First-principles data

[r²SCAN shifted to the HSE06 gap] Cs2PdClF3 (Amm2, no. 38): long-wavelength refractive index = 1.60, optical dielectric constant = 2.55, refractive index at a wavelength of 589 nm = 1.62, Δn (long-wavelength limit) = 0.102, optical anisotropy Δn (589 nm) = 0.113, Abbe number Vd = 43
[r²SCAN shifted to the HSE06 gap] RbLaCuO3 (C2/m, no. 12): long-wavelength refractive index = 2.11, optical dielectric constant = 4.44, refractive index at a wavelength of 589 nm = 2.25, Δn (long-wavelength limit) = 0.619, optical anisotropy Δn (589 nm) = 0.898, absorption threshold for vertical transitions at α = 1 μm⁻¹ = 3.39 eV
[r²SCAN+rVV10 shifted to the HSE06 gap] ZnScInTe3 (P21/m): long-wavelength refractive index = 3.25, optical dielectric constant = 10.6, refractive index at a wavelength of 589 nm = 4.25, Δn (long-wavelength limit) = 0.127, optical anisotropy Δn (589 nm) = 0.752, absorption threshold for vertical transitions at α = 1 μm⁻¹ = 1.49 eV
[r²SCAN+rVV10 shifted to the HSE06 gap] C14H11Cl3N4O2 (P-1, no. 2): long-wavelength refractive index = 1.80, optical dielectric constant = 3.23, refractive index at a wavelength of 589 nm = 1.84, Δn (long-wavelength limit) = 0.256, optical anisotropy Δn (589 nm) = 0.281, Abbe number Vd = 22
[r²SCAN shifted to the HSE06 gap] Na3AsSO3·7H2O (P21): long-wavelength refractive index = 1.56, optical dielectric constant = 2.44, refractive index at a wavelength of 589 nm = 1.58, Δn (long-wavelength limit) = 0.055, optical anisotropy Δn (589 nm) = 0.061, Abbe number Vd = 45
[r²SCAN+rVV10 shifted to the HSE06 gap] C16H20MnN10O4S2 (P-1): long-wavelength refractive index = 1.78, optical dielectric constant = 3.18, refractive index at a wavelength of 589 nm = 1.83, Δn (long-wavelength limit) = 0.530, optical anisotropy Δn (589 nm) = 0.597, Abbe number Vd = 22
[r²SCAN shifted to the HSE06 gap] rhombohedral YOF: long-wavelength refractive index = 1.77, optical dielectric constant = 3.13, refractive index at a wavelength of 589 nm = 1.79, Δn (long-wavelength limit) = 0.026, optical anisotropy Δn (589 nm) = 0.027, Abbe number Vd = 60; vs experimental value: YOF (orthorhombic): refractive index = 1.76 (at 589 nm)
[r²SCAN shifted to the HSE06 gap with spin–orbit coupling] Pb2LuAl3O8 (Pn-3m, no. 224): long-wavelength refractive index = 1.93, optical dielectric constant = 3.73, refractive index at a wavelength of 589 nm = 1.98, Abbe number Vd = 24, absorption threshold for vertical transitions at α = 1 μm⁻¹ = 4.09 eV, calculated absorption threshold measured from the band-gap energy = 0.54 eV
[r²SCAN shifted to the HSE06 gap] Cs2CuAsO4 (P21/m, no. 11): long-wavelength refractive index = 1.72, optical dielectric constant = 2.96, refractive index at a wavelength of 589 nm = 1.75, Δn (long-wavelength limit) = 0.046, optical anisotropy Δn (589 nm) = 0.060, Abbe number Vd = 33
[r²SCAN shifted to the HSE06 gap] Na4Ag3PbF12 (Im-3, no. 204): long-wavelength refractive index = 1.65, optical dielectric constant = 2.74, refractive index at a wavelength of 589 nm = 1.69, Abbe number Vd = 25, absorption threshold for vertical transitions at α = 1 μm⁻¹ = 3.77 eV, calculated absorption threshold measured from the band-gap energy = 0.72 eV
[r²SCAN shifted to the HSE06 gap] SrReO4F (C2/m, no. 12): long-wavelength refractive index = 1.69, optical dielectric constant = 2.84, refractive index at a wavelength of 589 nm = 1.71, Δn (long-wavelength limit) = 0.036, optical anisotropy Δn (589 nm) = 0.038, Abbe number Vd = 35
[r²SCAN+rVV10 shifted to the HSE06 gap] C10H16O2 (Cc, no. 9): long-wavelength refractive index = 1.62, optical dielectric constant = 2.62, refractive index at a wavelength of 589 nm = 1.63, Δn (long-wavelength limit) = 0.023, optical anisotropy Δn (589 nm) = 0.024, Abbe number Vd = 67
[r²SCAN+rVV10 shifted to the HSE06 gap] C20H12ClO2PS (P-1, no. 2): long-wavelength refractive index = 1.95, optical dielectric constant = 3.82, refractive index at a wavelength of 589 nm = 2.05, Δn (long-wavelength limit) = 0.453, optical anisotropy Δn (589 nm) = 0.534, Abbe number Vd = 13
[r²SCAN+U+rVV10 shifted to the HSE06 gap] MnGeO2 (P21, no. 4): long-wavelength refractive index = 2.35, optical dielectric constant = 5.52, refractive index at a wavelength of 589 nm = 2.58, Δn (long-wavelength limit) = 0.399, optical anisotropy Δn (589 nm) = 0.674, absorption threshold for vertical transitions at α = 1 μm⁻¹ = 2.68 eV
[r²SCAN shifted to the HSE06 gap with spin–orbit coupling] Cs2TlAl3F12 (R-3m, no. 166): long-wavelength refractive index = 1.52, optical dielectric constant = 2.32, refractive index at a wavelength of 589 nm = 1.54, Δn (long-wavelength limit) = 0.002, optical anisotropy Δn (589 nm) = 0.003, Abbe number Vd = 57
[r²SCAN shifted to the HSE06 gap] RbBiMo2O8 (P21/c, no. 14): long-wavelength refractive index = 2.12, optical dielectric constant = 4.51, refractive index at a wavelength of 589 nm = 2.20, Δn (long-wavelength limit) = 0.062, optical anisotropy Δn (589 nm) = 0.080, Abbe number Vd = 21